With r²SCAN, we obtain for Al₅CuPtSr in Imm2 a density of states within about 0.2 eV of the Fermi level of 0.255 states/eV per atom.
Calculations on cubic Mg<sub>3</sub>Gd(110) in #225 (5.1 Å film) with GGA-PBEsol (remark: not the ground state) yield a density of states within about 0.2 eV of the Fermi level of 1.373 states/eV per atom, a spin polarisation near the Fermi level of -31.56 % and a largest spin moment on one atom of 7.103 μB.
With N12, we obtain for cubic MnRuCoSn(110) in #216 (4.3 Å film) a density of states within about 0.2 eV of the Fermi level of 1.173 states/eV per atom, a spin polarisation near the Fermi level of 14.05 % and a largest spin moment on one atom of 2.729 μB.
Calculations on cubic TaMnRuGa(110) in #216 (4.3 Å film) with r²SCAN yield a density of states within about 0.2 eV of the Fermi level of 0.534 states/eV per atom, a spin polarisation near the Fermi level of -23.58 % and a largest spin moment on one atom of 3.347 μB.
With DFT-LDA, we obtain for a (100) film of Ag<sub>4</sub>Al<sub>3</sub> (about 11 Å thick ({211} on the underlying cubic axes), with Li for the outermost Ag) a density of states within about 0.2 eV of the Fermi level of 0.297 states/eV per atom.
Calculations on a (001) film of CrPd<sub>4</sub> (about 8 Å thick, with V for the outermost Cr) with HSE yield a density of states within about 0.2 eV of the Fermi level of 0.316 states/eV per atom, a spin polarisation near the Fermi level of 33.21 % and a largest spin moment on one atom of 3.711 μB.
With HSE12, we obtain for orthorhombic Zr<sub>5</sub>In<sub>3</sub>(110) in #69 (5.1 Å film) a density of states within about 0.2 eV of the Fermi level of 0.659 states/eV per atom.
Calculations on rhombohedral SrNiSi<sub>2</sub>(10-10) in #166 (5.6 Å film) with HSE (remark: doubtful) yield a density of states within about 0.2 eV of the Fermi level of 0.267 states/eV per atom.